Simulation summary

- Al3Ni2 (space group P-3m1), vanadium diffusion via vacancies, substitutional on the Al site, paired with an Al vacancy, chemical potentials limited by the elemental phases or spontaneous vacancy formation, competing compounds neglected: RPBE on r2SCAN geometries (remark: the same calculation in r2SCAN missed its lab check; an upper bound; diffusion in real samples may be far faster) activation energy of diffusion with equilibrium vacancies (Ni-rich) 2.32 eV, activation energy of diffusion with equilibrium vacancies (Al-rich) 3.31 eV
- Si2Ti (space group Cmcm), Pt diffusion via vacancies, Ti-site substitution plus Ti vacancy, a < c < b cell convention, element-rich limits at the elemental phases or spontaneous vacancy onset, ignoring other compounds: RPBE on r2SCAN geometries (remark: the same calculation in r2SCAN missed its lab check; diffusion in real samples may be far faster) activation energy of diffusion with equilibrium vacancies (Ti-rich) 5.82 eV, activation energy of diffusion with equilibrium vacancies (Si-rich) 4.44 eV
- RuSi (space group Pm-3m), Pd migration by the vacancy mechanism, on Si's site, paired with a vacancy of Si, rich limits set by the pure elements or spontaneous vacancies, ignoring other compounds: PBEsol on r2SCAN geometries (remark: the same calculation in r2SCAN missed its lab check; may not be converged with the cell's size; diffusion in real samples may be far faster) activation energy of diffusion with equilibrium vacancies (Ru-rich) 3.35 eV, activation energy of diffusion with equilibrium vacancies (Si-rich) 4.27 eV
- Al3Ru2 (space group I4/mmm), Ta diffusion via vacancies, substitutional on the Al site, paired with an Al vacancy, chemical potentials limited by the elemental phases or spontaneous vacancy formation, competing compounds neglected: PBEsol on r2SCAN geometries (remark: the same calculation in r2SCAN missed its lab check; a lower, disordered structure isn't counted; diffusion in real samples may be far faster) activation energy of diffusion with equilibrium vacancies (Ru-rich) 3.37 eV, activation energy of diffusion with equilibrium vacancies (Al-rich) 4.49 eV
- CW2 (space group P-31m), Zr diffusion via vacancies, substitutional on the W site, paired with a W vacancy, chemical potentials limited by the elemental phases or spontaneous vacancy formation, competing compounds neglected: DFT-r2SCAN (remark: this method missed its lab check; diffusion in real samples may be far faster) activation energy of diffusion with equilibrium vacancies (W-rich) 4.44 eV, activation energy of diffusion with equilibrium vacancies (C-rich) 4.40 eV
- SiTi (space group Pnma), Li diffusion via vacancies, replacing silicon, paired with a silicon vacancy, axes b < c < a, rich limits from the pure elements or spontaneous vacancy formation, competing compounds not considered: DFT-r2SCAN (remark: this method missed its lab check; diffusion in real samples may be far faster) activation energy of diffusion with equilibrium vacancies (Ti-rich) 3.71 eV, activation energy of diffusion with equilibrium vacancies (Si-rich) 5.32 eV
- NTi2 (space group P42/mnm), vanadium diffusion via vacancies, substitutional on the Ti site, paired with a Ti vacancy, chemical potentials limited by the elemental phases or spontaneous vacancy formation, competing compounds neglected: RPBE on r2SCAN geometries (remark: the same calculation in r2SCAN missed its lab check; diffusion in real samples may be far faster) activation energy of diffusion with equilibrium vacancies (Ti-rich) 6.01 eV, activation energy of diffusion with equilibrium vacancies (N-rich) 4.23 eV
- NNb2 (space group P-31m), Ge diffusion via vacancies, substitutional on the Nb site, paired with a Nb vacancy, chemical potentials limited by the elemental phases or spontaneous vacancy formation, competing compounds neglected: optB86b-vdW on r2SCAN geometries (remark: the same calculation in r2SCAN missed its lab check; diffusion in real samples may be far faster) activation energy of diffusion with equilibrium vacancies (Nb-rich) 5.52 eV, activation energy of diffusion with equilibrium vacancies (N-rich) 3.95 eV
- RuTi (space group Pm-3m), Re diffusion via vacancies, substitutional on the Ti site, paired with a Ti vacancy, chemical potentials limited by the elemental phases or spontaneous vacancy formation, competing compounds neglected: PBEsol on r2SCAN geometries (remark: the same calculation in r2SCAN missed its lab check; may not be converged with the cell's size; diffusion in real samples may be far faster) activation energy of diffusion with equilibrium vacancies (Ru-rich) 5.67 eV, activation energy of diffusion with equilibrium vacancies (Ti-rich) 7.18 eV
- AlSc (space group Pm-3m), Ni diffusion via vacancies, substitutional on the Al site, paired with an Al vacancy, chemical potentials limited by the elemental phases or spontaneous vacancy formation, competing compounds neglected: PBEsol on r2SCAN geometries (remark: the same calculation in r2SCAN missed its lab check; the whole cell distorts, so it may depend on the cell's size; diffusion in real samples may be far faster) activation energy of diffusion with equilibrium vacancies (Sc-rich) 2.72 eV, activation energy of diffusion with equilibrium vacancies (Al-rich) 3.65 eV
- CTi (space group Fm-3m), Ir diffusion via vacancies, substitutional on the Ti site, paired with a Ti vacancy, chemical potentials limited by the elemental phases or spontaneous vacancy formation, competing compounds neglected: RPBE on r2SCAN geometries (remark: the same calculation in r2SCAN missed its lab check; diffusion in real samples may be far faster) activation energy of diffusion with equilibrium vacancies (Ti-rich) 9.65 eV, activation energy of diffusion with equilibrium vacancies (C-rich) 9.15 eV
- NNb (space group P-6m2), Os diffusion via vacancies, substitutional on the N site, paired with a N vacancy, chemical potentials limited by the elemental phases or spontaneous vacancy formation, competing compounds neglected: DFT-r2SCAN (remark: this method missed its lab check; may not be converged with the cell's size; diffusion in real samples may be far faster) activation energy of diffusion with equilibrium vacancies (Nb-rich) 3.41 eV, activation energy of diffusion with equilibrium vacancies (N-rich) 6.07 eV
- Re (space group P63/mmc), Mn diffusion via vacancies, Re-site substitutional–vacancy pair, vacancy also on the Re site: optB86b-vdW on r2SCAN geometries (remark: the same calculation in r2SCAN missed its lab check on differences between solutes) activation energy of diffusion with equilibrium vacancies 4.84 eV, activation energy of diffusion at a fixed vacancy concentration 1.50 eV
- NbSi2 (space group P6222), In diffusion via vacancies, substitutional on the Si site, paired with a Si vacancy, chemical potentials limited by the elemental phases or spontaneous vacancy formation, competing compounds neglected: DFT-r2SCAN (remark: this method missed its lab check; diffusion in real samples may be far faster) activation energy of diffusion with equilibrium vacancies (Nb-rich) 2.31 eV, activation energy of diffusion with equilibrium vacancies (Si-rich) 3.11 eV
- TiB2 (space group P6/mmm), Be migration by the vacancy mechanism, on Ti's site, paired with a vacancy of Ti, rich limits set by the pure elements or spontaneous vacancies, ignoring other compounds: optB86b-vdW on r2SCAN geometries (remark: the same calculation in r2SCAN missed its lab check; may not be converged with the cell's size; diffusion in real samples may be far faster) activation energy of diffusion with equilibrium vacancies (Ti-rich) 10.00 eV, activation energy of diffusion with equilibrium vacancies (B-rich) 6.71 eV
- CTa2 (space group P-3m1), Au diffusion via vacancies, substitutional on the Ta site, paired with a Ta vacancy, chemical potentials limited by the elemental phases or spontaneous vacancy formation, competing compounds neglected: RPBE on r2SCAN geometries (remark: the same calculation in r2SCAN missed its lab check; diffusion in real samples may be far faster) activation energy of diffusion with equilibrium vacancies (Ta-rich) 7.24 eV, activation energy of diffusion with equilibrium vacancies (C-rich) 6.24 eV
- CZr (space group Fm-3m), Au diffusion via vacancies, substitutional on the C site, paired with a C vacancy, chemical potentials limited by the elemental phases or spontaneous vacancy formation, competing compounds neglected: DFT-r2SCAN (remark: this method missed its lab check; diffusion in real samples may be far faster) activation energy of diffusion with equilibrium vacancies (Zr-rich) 3.42 eV, activation energy of diffusion with equilibrium vacancies (C-rich) 4.57 eV
- W (space group Pm-3n), Ta diffusion via vacancies, W-site substitutional–vacancy pair, vacancy also on the W site: PBEsol on r2SCAN geometries (remark: the same calculation in r2SCAN missed its lab check on differences between solutes) activation energy of diffusion with equilibrium vacancies 6.69 eV, activation energy of diffusion at a fixed vacancy concentration 2.94 eV
- Ni2Si (space group Pnma), Cr migration by the vacancy mechanism, on Ni's site, paired with a vacancy of Ni, axes b < a < c, rich limits set by the pure elements or spontaneous vacancies, ignoring other compounds: RPBE on r2SCAN geometries (remark: the same calculation in r2SCAN missed its lab check; diffusion in real samples may be far faster) activation energy of diffusion with equilibrium vacancies (Ni-rich) 2.40 eV, activation energy of diffusion with equilibrium vacancies (Si-rich) 1.63 eV
- Mo (space group Im-3m), K diffusion via vacancies, Mo-site substitutional–vacancy pair, vacancy also on the Mo site: PBEsol on r2SCAN geometries (remark: the same calculation in r2SCAN missed its lab check on differences between solutes) activation energy of diffusion with equilibrium vacancies 3.83 eV, activation energy of diffusion at a fixed vacancy concentration 0.85 eV
- AlOs (space group Pm-3m), K diffusion via vacancies, substitutional on the Os site, paired with an Os vacancy, chemical potentials limited by the elemental phases or spontaneous vacancy formation, competing compounds neglected: PBEsol on r2SCAN geometries (remark: the same calculation in r2SCAN missed its lab check; an upper bound; diffusion in real samples may be far faster) activation energy of diffusion with equilibrium vacancies (Os-rich) 3.92 eV, activation energy of diffusion with equilibrium vacancies (Al-rich) 3.21 eV
- CMo (space group P-6m2), In diffusion via vacancies, substitutional on the Mo site, paired with a Mo vacancy, chemical potentials limited by the elemental phases or spontaneous vacancy formation, competing compounds neglected: DFT-r2SCAN (remark: this method missed its lab check; diffusion in real samples may be far faster) activation energy of diffusion with equilibrium vacancies (Mo-rich) 8.67 eV, activation energy of diffusion with equilibrium vacancies (C-rich) 8.24 eV
- ZrB2 (space group P6/mmm), Ca migration by the vacancy mechanism, on Zr's site, paired with a vacancy of Zr, rich limits set by the pure elements or spontaneous vacancies, ignoring other compounds: optB86b-vdW on r2SCAN geometries (remark: the same calculation in r2SCAN missed its lab check; may not be converged with the cell's size; diffusion in real samples may be far faster) activation energy of diffusion with equilibrium vacancies (Zr-rich) 11.33 eV, activation energy of diffusion with equilibrium vacancies (B-rich) 8.17 eV
- Mo3Si (space group Pm-3n), Be diffusion via vacancies, substitutional on the Mo site, paired with a Mo vacancy, chemical potentials limited by the elemental phases or spontaneous vacancy formation, competing compounds neglected: RPBE on r2SCAN geometries (remark: the same calculation in r2SCAN missed its lab check; an upper bound; diffusion in real samples may be far faster) activation energy of diffusion with equilibrium vacancies (Mo-rich) 3.30 eV, activation energy of diffusion with equilibrium vacancies (Si-rich) 2.89 eV